compound, space group, case, method, remark, result
Se4VZr, P4/mmm, -, PBE, doubtful, average DOS within approximately ±0.2 eV of the Fermi level 0.391 states/eV per atom; spin polarization around the Fermi energy 35.91 %
TaWC2, R-3m, -1.5% biaxial strain in the (10-10) plane, PET-MAD-S 1.6 (machine-learned potential), -, average volume per atom 11 Å3/atom
Al2PBr, P4/mmm, -, r2SCAN+rVV10, -, average DOS within approximately ±0.2 eV of the Fermi level 0.340 states/eV per atom; average v_F 9.793 10⁵ m/s
B8CrW, C2/m, +0.8% biaxial strain in the (010) plane, PET-OMat-S (machine-learned potential), -, E_strained − E_unstrained 2.372 meV atom⁻¹; avg. in-plane stress (+ = tension) 5.693 GPa
Cd3SeTe2, P3m1, at 3 GPa, bond-order (force field), -, average volume per atom 30 Å3/atom
delafossite PdCoO2, R-3m, at 12 GPa, PBE, -, average volume per atom 10 Å3/atom
GaIn3Se4, P3m1, -, PBE+D3(BJ), -, unit cell dimension a 3.955 Å; c 16.55 Å; ρ_calc 5.408 g/cc; ⟨d_NN⟩ 2.612 Å
PPbSbZn2, P4mm, at 1 GPa, revTPSS, -, computed E_gap 0.0 eV